First-principles data

formula, theory, remark, result
Ag(111)/ZrS2(0001) interface, r²SCAN+rVV10, -, minimum atom–atom distance between film and substrate 2.62 Å; interface dipole Δ -0.709 eV
Rh(111)/rock salt-type KCl(001) interface, r²SCAN+rVV10, -, film–substrate separation 2.65 Å
Na(110)/BaAg2(011) interface, r²SCAN+rVV10, -, ideal work of separation (W_sep) 0.617 J/m^2; minimum atom–atom distance between film and substrate 3.04 Å; work function difference (Na minus BaAg2) 0.674 eV
Ag(100)/MgF2(100) interface, r²SCAN+rVV10, this method failed a lab check: work of separation, ideal work of separation (W_sep) 0.348 J/m^2